1. Ba1 Co2 P4 (I4/mmm, no. 139): r²SCAN V/N 17.2 Å^3/atom
2. Bi1 Cs2 Li1 (Cmcm, no. 63): r2SCAN+rVV10 V/N 44.5 Å^3/atom
3. Na2RhAs (Cmcm): r²SCAN V/N 21.1 Å^3/atom
4. Cl3 H4 N1 (R3m, no. 160): r2SCAN+D4 V/N 13.6 Å^3/atom
5. C3 Ca3 S1 (Cm, no. 8): r²SCAN V/N 17.5 Å^3/atom
6. KMn4NCl6 (P-421m): r2SCAN+U V/N 25.1 Å^3/atom
7. LiB (P63/mmc): GGA-PBE V/N 10.9 Å^3/atom
8. P10 Si7 Sr1 (P1, no. 1): r²SCAN V/N 20.4 Å^3/atom
9. Li10 O7 Pd2 (I-4m2, no. 119): r²SCAN V/N 8.9 Å^3/atom
10. Y2Pt6Cu11 (R-3m): r²SCAN V/N 14.5 Å^3/atom
11. O7 Pb2 Si2 Tl2 (P-3m1, no. 164): r2SCAN+rVV10 V/N 16.6 Å^3/atom
12. Br3 K1 Mg1 (Pnma, no. 62): GGA-PBE V/N 30.1 Å^3/atom